With RPBE//r2SCAN+rVV10, we obtain for the reaction N(g) → N(surface) on initially bare Cu(100), after adsorbing 11.8 N per nm² (1.01 nm² cell) (remark: r2SCAN+rVV10 missed its lab check; the slab may be too thin) an avg. reaction energy, zero to current coverage of -3.64 eV.
Calculations on an O atom (bonded to 4 Zn; 3.26 Å from the defect) at an O vacancy holding one H (charge +1; as H on metal; the missing O was bonded to 4 Zn; nearest metals Zn at 1.8 Å, Zn at 1.9 Å, Zn at 1.9 Å, Zn at 2.7 Å and Ga at 3.8 Å) in amorphous Ga-Zn-O with Ga:Zn = 1:5 with HSE06 on r2SCAN geometries (remark: such values missed their lab check; a learned potential made the glass) yield a nuclear quadrupole coupling constant C_Q of ¹⁷O of 5.35 MHz.
With B2GP-PLYP-D3(BJ)//ωB97X-D3(BJ), we obtain for the gas-phase ion-pair formation e⁻ + Ru(C2Me2)(CO)4 → Ru(C2Me2)(CO)3⁻ + CO⁺ + e⁻ (C2Me2: 2-butyne) (remark: not checked against measurements) a 0 K thermochemical limit for the reaction of 13.60 eV.
With r²SCAN, we obtain for the (22-41) twin boundary in WC-type WC (remark: not checked against measurements) a grain boundary formation energy of 4.178 J m⁻² and an area-normalized excess volume of 0.27 Å.